Computed values

compound & system & theory & remark & result \\
\hline
tetragonal HfO$_{2}$ (P42/nmc) with cation sites 3.12% occupied by Mg and O sites 1.56% vacant for compensation and 1.56% vacant uncompensated & relaxed lattice parameters and positions (zero stress), one Hf$_{31}$MgO$_{62}$ SQS, no configurational averaging & DFT (PBEsol) & the same calculation in r2SCAN+rVV10 missed its lab check; the tetragonal cell is distorted, and is tetragonal only on average; the cell is held, and may deform if free; linear only in small fields; functionals disagree widely & mean static permittivity (at fixed strain) 51.1; lowest principal static permittivity (at fixed strain) 20.0; middle principal static permittivity (at fixed strain) 54.4; highest principal static permittivity (at fixed strain) 78.8 \\
CaTiO$_{3}$ in the perovskite structure with 4 Nd and 4 Al substituting for Ca and Ti, respectively, per 8 f.u. & one quasi-random atomic arrangement, lattice vectors frozen at their stress-free values, symmetry P1, pseudo-cubic axes a, b, c from shortest to longest, one domain at 0 K & r²SCAN+rVV10 with PBEsol's Born charges and ε∞ & this method missed its lab check; the perovskite cell's tilts and polarity may come from its cation order; the cell is polar, so this may be a frozen ferroelectric's response; r2SCAN+rVV10 overestimates undoped CaTiO3's permittivity & mean static permittivity 38.5; static permittivity along a 41.0; static permittivity along b 34.0; static permittivity along c 40.4 \\
Hf$_{0.5}$Zr$_{0.5}$O$_{2}$ in the tetragonal P42/nmc phase with 3.12% gallium and 3.12% phosphorus substitution on the cation sublattice & relaxed lattice parameters and positions (zero stress), one Hf$_{15}$Zr$_{15}$GaPO$_{64}$ SQS, no configurational averaging & r²SCAN+rVV10 & this method missed its lab check; the tetragonal cell is distorted, and is tetragonal only on average; linear only in small fields & mean static permittivity (at fixed strain) 44.0; lowest principal static permittivity (at fixed strain) 22.2; middle principal static permittivity (at fixed strain) 53.2; highest principal static permittivity (at fixed strain) 56.6 \\
superlattice of alternating (100) layers of anatase TiO$_{2}$ and ZrO$_{2}$ & 3 and 1 cation planes in turn, stress-free, space group P21/m, the ideal anatase cell's axes, single domain at 0 K and fixed strain & DFT (LDA) & the same calculation in r2SCAN+rVV10 missed its lab check & mean static permittivity 50.4; static permittivity normal to the layers 75.8; static permittivity along a 75.9; static permittivity along b 50.5; static permittivity along c 24.8 \\
Mg,W-codoped polar orthorhombic Hf$_{0.5}$Zr$_{0.5}$O$_{2}$ (Pca2₁) with 6.25% Mg and 6.25% W on the cation sites & relaxed lattice parameters and positions (zero stress), one Hf$_{14}$Zr$_{14}$Mg$_{2}$W$_{2}$O$_{64}$ SQS, no configurational averaging & hybrid DFT (HSE06) & - & mean static permittivity (at fixed strain) 24.0; static permittivity along the long axis a (at fixed strain) 20.1; static permittivity along b (at fixed strain) 26.1; static permittivity along the polar axis c (at fixed strain) 25.8 \\
polar orthorhombic (Pca21) HfO2 with Gd on 12.5% of the cation sites and F on 6.25% of the anion sites & stress-free, one quasi-random Hf28Gd4O60F4 cell & r²SCAN+rVV10 & - & mean static permittivity (at fixed strain) 20.6; static permittivity along the long axis a (at fixed strain) 18.5; static permittivity along b (at fixed strain) 21.5; static permittivity along the polar axis c (at fixed strain) 21.7 \\
Ca,W-codoped polar orthorhombic HfO$_{2}$ (Pca2₁) with 6.25% Ca and 6.25% W on the cation sites & relaxed lattice parameters and positions (zero stress), one Hf$_{28}$Ca$_{2}$W$_{2}$O$_{64}$ SQS, no configurational averaging & r²SCAN+rVV10 & - & mean static permittivity (at fixed strain) 22.4; static permittivity along the long axis a (at fixed strain) 19.8; static permittivity along b (at fixed strain) 24.4; static permittivity along the polar axis c (at fixed strain) 23.0 \\
polar Pca21 HfO$_{2}$ containing 12.5 La atoms per 100 cation sites and 3.12 compensating vacancies per 100 O sites (dopants successively filling adjacent cation sheets normal to [001]) & Hf$_{28}$La$_{4}$O$_{62}$ cell at its equilibrium lattice parameters & r²SCAN+rVV10 & the polar phase is strongly distorted & mean static permittivity (at fixed strain) 22.8; static permittivity along the long axis a (at fixed strain) 22.1; static permittivity along b (at fixed strain) 23.1; static permittivity along the polar axis c (at fixed strain) 23.3 \\